First-principles data

r2SCAN+rVV10 predicts that C7H10Cl2F6N3O4P3 (space group P21) has an electron occupation of the 2p subshell per oxygen atom of 4.6, an occupied O 2p band centre relative to the VBM of -3.78 eV, an electron occupation of the 2p subshell per nitrogen atom of 4.4, an occupied N 2p band centre relative to the VBM of -2.27 eV, an electron occupation of the 3p subshell per chlorine atom of 5.2 and an occupied Cl 3p band centre relative to the VBM of -2.33 eV. r2SCAN+rVV10 predicts that triclinic C16H10CdN4O4S2 (space group P-1) has an electron occupation of the 2p subshell per nitrogen atom of 3.9, an occupied N 2p band centre relative to the VBM of -5.32 eV, an electron occupation of the 1s subshell per hydrogen atom of 0.6, an occupied H 1s band centre relative to the VBM of -6.91 eV, an electron occupation of the 3p subshell per sulfur atom of 3.9 and an occupied S 3p band centre relative to the VBM of -3.74 eV. r2SCAN+U gives orthorhombic Sc3MoO7 (space group C2221) an electron occupation of the 3d subshell per scandium atom of 1.1, an occupied Sc 3d band centre relative to the VBM of -3.62 eV, an electron occupation of the 4d subshell per molybdenum atom of 3.4, an occupied Mo 4d band centre relative to the VBM of -4.98 eV, an electron occupation of the 2p subshell per oxygen atom of 4.9 and an occupied O 2p band centre relative to the VBM of -3.43 eV. r2SCAN predicts that orthorhombic La4Ir2Au (space group Pnma) has an electron occupation of the 5d subshell per lanthanum atom of 2.1, an occupied La 5d band center relative to the Fermi level of -2.39 eV, an electron occupation of the 4f subshell per lanthanum atom of 0.2, an occupied La 4f band center relative to the Fermi level of -2.34 eV, an electron occupation of the 5d subshell per iridium atom of 8.0 and an occupied Ir 5d band center relative to the Fermi level of -2.75 eV. r2SCAN+U gives orthorhombic AgCuCo2F8 (space group Cmmm) an electron occupation of the 2p subshell per fluorine atom of 5.7 and an occupied F 2p band center relative to the Fermi level of -4.47 eV. r2SCAN predicts that monoclinic Mg4PdAu5 (space group C2/m) has an electron occupation of the 4d subshell per palladium atom of 9.6, an occupied Pd 4d band center relative to the Fermi level of -2.77 eV, an electron occupation of the 5d subshell per gold atom of 9.8 and an occupied Au 5d band center relative to the Fermi level of -4.94 eV. r2SCAN predicts that cubic ScTiIrCu (space group F-43m) has an electron occupation of the 3d subshell per scandium atom of 2.0, an occupied Sc 3d band center relative to the Fermi level of -2.81 eV, an electron occupation of the 3d subshell per titanium atom of 2.9, an occupied Ti 3d band center relative to the Fermi level of -2.26 eV, an electron occupation of the 5d subshell per iridium atom of 8.0 and an occupied Ir 5d band center relative to the Fermi level of -3.45 eV. r2SCAN predicts that tetragonal HoNiSb2 (space group P4/nmm) has an electron occupation of the 5d subshell per holmium atom of 2.3, an occupied Ho 5d band center relative to the Fermi level of -2.95 eV, an electron occupation of the 3d subshell per nickel atom of 9.0, an occupied Ni 3d band center relative to the Fermi level of -1.85 eV, an electron occupation of the 5s subshell per antimony atom of 1.6 and an occupied Sb 5s band center relative to the Fermi level of -9.79 eV. r2SCAN+rVV10 predicts that monoclinic Tl2SrBr4 (space group C2/m) has an electron occupation of the 6s subshell per thallium atom of 1.9, an occupied Tl 6s band centre relative to the VBM of -3.28 eV, an electron occupation of the 6p subshell per thallium atom of 0.8, an electron occupation of the 4p subshell per bromine atom of 5.6 and an occupied Br 4p band centre relative to the VBM of -1.26 eV. r2SCAN+U gives Tl2CoF6 (space group C2/m) an electron occupation of the 6s subshell per thallium atom of 1.4, an occupied Tl 6s band center relative to the Fermi level of -3.27 eV, an electron occupation of the 6p subshell per thallium atom of 0.6, an occupied Tl 6p band center relative to the Fermi level of -3.97 eV, an electron occupation of the 3d subshell per cobalt atom of 6.6 and an occupied Co 3d band center relative to the Fermi level of -5.71 eV. r2SCAN gives tetragonal ScMgRh4Ga2 (space group P4/mmm) an electron occupation of the 4p subshell per gallium atom of 2.3 and an occupied Ga 4p band center relative to the Fermi level of -3.53 eV. r2SCAN predicts that hexagonal BaMgAg3 (space group P63/mmc) has an electron occupation of the 5p subshell per barium atom of 6.0, an occupied Ba 5p band center relative to the Fermi level of -13.98 eV, an electron occupation of the 4d subshell per silver atom of 9.9 and an occupied Ag 4d band center relative to the Fermi level of -4.89 eV. r2SCAN gives MgInAlO4 (space group P4122) an electron occupation of the 5s subshell per indium atom of 0.5, an occupied In 5s band centre relative to the VBM of -4.65 eV, an electron occupation of the 5p subshell per indium atom of 0.7, an occupied In 5p band centre relative to the VBM of -3.01 eV, an electron occupation of the 3p subshell per aluminum atom of 0.7 and an occupied Al 3p band centre relative to the VBM of -3.38 eV. r2SCAN predicts that monoclinic Pt2GeSi2 (space group P21/m) has an electron occupation of the 5d subshell per platinum atom of 8.9, an occupied Pt 5d band center relative to the Fermi level of -4.45 eV, an electron occupation of the 4s subshell per germanium atom of 1.5, an occupied Ge 4s band center relative to the Fermi level of -8.75 eV, an electron occupation of the 4p subshell per germanium atom of 2.6 and an occupied Ge 4p band center relative to the Fermi level of -4.23 eV. r2SCAN gives tetragonal LaIn8 (space group I4/mmm) an electron occupation of the 5p subshell per indium atom of 1.8 and an occupied In 5p band center relative to the Fermi level of -3.45 eV. r2SCAN+U gives triclinic Sr2FeWO6 (space group P-1) an electron occupation of the 3d subshell per iron atom of 6.1, an occupied Fe 3d band centre relative to the VBM of -3.50 eV, an electron occupation of the 5d subshell per tungsten atom of 3.0, an occupied W 5d band centre relative to the VBM of -6.01 eV, an electron occupation of the 2p subshell per oxygen atom of 5.1 and an occupied O 2p band centre relative to the VBM of -4.04 eV.